Crystal & Case & Functional & Result \\
\hline
SiH2(NHtBu)2 adsorbed on α-cristobalite SiO2(101) with 4.9 Si-CH3 per nm² & molecular adsorption, coverage 0.61 nm⁻² & r2SCAN+rVV10 & shortest nonbonded distance from H of the adsorbed species to O of the substrate surface 2.51 Å; maximum change in Si–N bond length upon adsorption -0.013 Å; maximum change in Si–H bond length upon adsorption 0.010 Å \\
acetylacetone (enol) adsorbed on bare α-MoO3(010) & coverage 0.77 per nm², intact & r2SCAN+rVV10 & shortest nonbonded distance from H of the adsorbed species to O of the substrate surface 2.25 Å; maximum change in O–H bond length upon adsorption -0.017 Å \\